Calculated properties

1. Ti2CAs in R-3m, #166, (11-20) surface, 9.5 Å film: LDA (remark: doubtful: it includes the strain energy of another functional's geometry) surface energy 2.27 J/m2
2. Zr2Ti2C3 in C2/m, #12, (010) surface, 6.5 Å film: PBEsol surface energy 3.15 J/m2
3. K2SnBr4 in C2/m, (100) surface, 18.6 Å film: optB88-vdW (remark: doubtful: it includes the strain energy of another functional's geometry) surface energy 0.23 J/m2
4. ZrCoGe in Pnma, #62, (001) surface, 14.3 Å film: SOGGA (remark: doubtful: it includes the strain energy of another functional's geometry) surface energy 2.73 J/m2
5. MgHgZnTe3 in Cm, #8, (010) surface, 8.9 Å film: BEEF-vdW (remark: doubtful: it includes the strain energy of another functional's geometry) surface energy 0.25 J/m2
6. BeCdSe2 in Pmc21, (010) surface, 13.9 Å film: PBEsol surface energy 0.42 J/m2
7. BaTiRhP2 in I-4m2, #119, (100) surface, 7.9 Å film: r²SCAN (remark: doubtful: it includes the strain energy of another functional's geometry) surface energy 1.38 J/m2
8. Mn2RuSn in F-43m, #216, (110) surface, 4.3 Å film: LDA (remark: doubtful: it includes the strain energy of another functional's geometry) surface energy 2.18 J/m2
9. LiScIrSb in F-43m, #216, (110) surface, 4.5 Å film: PBEsol surface energy 1.28 J/m2
10. In4AlAsSb4 in Imm2, #44, (100) surface, 9.0 Å film: SevenNet-0+D3(BJ) (machine-learned potential) surface energy 0.53 J/m2
11. TiVMoCo in F-43m, #216, (110) surface, 4.2 Å film: HISS (remark: doubtful: it includes the strain energy of another functional's geometry) surface energy 2.81 J/m2
12. Ca3Pd2Au in P4/mmm, #123, (110) surface, 9.9 Å film: SCAN+rVV10 (remark: doubtful: it includes the strain energy of another functional's geometry) surface energy 0.86 J/m2
13. Ca3Ag2F8 in P2/m, #10, (001) surface, 9.6 Å film: vdW-DF3-opt1 (remark: doubtful: it includes the strain energy of another functional's geometry) surface energy 0.48 J/m2
14. Au5In2Sb2 in P-3m1, #164, (11-20) surface, 6.1 Å film: HISS (remark: doubtful: it includes the strain energy of another functional's geometry) surface energy 0.56 J/m2
15. orthorhombic silver indium selenide, (100) surface, 14.6 Å film: r²SCAN surface energy 0.33 J/m2
16. RuCo4Al5 in P4/mmm, #123, (110) surface, 8.1 Å film: r²SCAN surface energy 2.45 J/m2
17. CaCo2P2 in P4/nmm, (100) surface, 11.5 Å film: LDA (remark: doubtful: it includes the strain energy of another functional's geometry) surface energy 1.59 J/m2
18. BaIr2 in P4_332, #212, (001) surface, 8.4 Å film: SevenNet-l3i5 (machine-learned potential) surface energy 1.30 J/m2
19. CdHgTe2 in P3m1, #156, (11-20) surface, 9.2 Å film: r²SCAN surface energy 0.17 J/m2
20. PtAu in P4/nmm, #129, (101) surface, 10.6 Å film: BEEF-vdW (remark: doubtful: it includes the strain energy of another functional's geometry) surface energy 1.15 J/m2
21. Ga5N2P3 in Imm2, #44, (100) surface, 7.1 Å film: LDA (remark: doubtful: it includes the strain energy of another functional's geometry) surface energy 0.92 J/m2
22. Fe2CoNi in Pmmm, #47, (110) surface, 4.0 Å film: vdW-DF2 (remark: doubtful: it includes the strain energy of another functional's geometry) surface energy 1.66 J/m2
23. MgIrGe in P-62m, (10-10) surface, 11.4 Å film: r²SCAN surface energy 1.72 J/m2
24. CsAuF6 in R-3m, (11-20) surface, 16.1 Å film: PBEsol surface energy 0.06 J/m2